crystal & space group & method & result \\
\hline
ScHfIn$_6$ & P4/mmm & r²SCAN & unscreened Drude plasma energy 5.40 eV; minimum principal-axis bare plasma energy ħω_p,min 5.32 eV; lowest plasmon frequency 12.43 eV; plasmonic figure of merit −ε′/ε″ at 633 nm 0.29; absorptance averaged over the solar spectrum in the opaque limit 32 %; visible transmittance T$_{vis}$ at a film thickness of 10 nm 18 % \\
Cs$_3$NpPu$_3$Te$_8$ & R-3m & r2SCAN+rVV10 & volume 42.6 Å³/atom \\
PtIn$_{10}$S$_{10}$ & Pbam & r2SCAN+rVV10 & mean Bader atomic volume of platinum 26.9 Å³; mean Bader atomic volume of indium 20.1 Å³; mean Bader atomic volume of sulfur 27.6 Å³ \\
Ti$_2$AuIn & P4/mmm & r²SCAN & unscreened Drude plasma energy 4.66 eV; minimum principal-axis bare plasma energy ħω_p,min 3.57 eV; lowest plasmon frequency 13.04 eV; absorptance averaged over the solar spectrum in the opaque limit 46 %; visible transmittance T$_{vis}$ at a film thickness of 10 nm 30 %; width of the photon-energy range with hyperbolic dispersion 0.00 eV \\